{"formula": "ordered Ge0.1Si0.9", "sg": "No. 160", "case": "[0001] axis strained uniaxially by -0.8%", "xc": "Tersoff (force field)", "average volume per atom [Å3/atom]": 20.2}
{"formula": "Ca2TiSnO6", "sg": "No. 123", "xc": "DFT-PBEsol", "theoretical lowest direct bandgap [eV]": 2.400}
{"formula": "GeBi2SeTe3", "sg": "No. 44", "xc": "PET-OMat-S (machine-learned potential)", "remark": "without LO-TO splitting", "highest phonon wavenumber at q = 0 (without LO–TO splitting) [cm⁻¹]": 222}
{"formula": "NaSi", "sg": "No. 142", "xc": "PBE0@PBE", "theoretical band-gap energy [eV]": 1.95}
{"formula": "SrSc2NbO6", "sg": "No. 123", "case": "at 3 gigapascals", "xc": "DFT-PBEsol", "N(E) within ~0.2 eV of EF [states/eV per atom]": 0.291}
{"formula": "BaSrHfTiO6", "sg": "No. 8", "case": "[001] axis strained uniaxially by -1%", "xc": "GLLB-SC", "theoretical lowest direct bandgap [eV]": 4.757}
{"formula": "InGaAl2O6", "sg": "No. 146", "xc": "SevenNet-l3i5 (machine-learned potential)", "lowest optical phonon frequency at Γ (imaginary shown as negative) [cm⁻¹]": 152.8}
{"formula": "Sr2FeTeO6", "sg": "No. 87", "xc": "PW91+U", "theoretical band-gap energy [eV]": 0.00}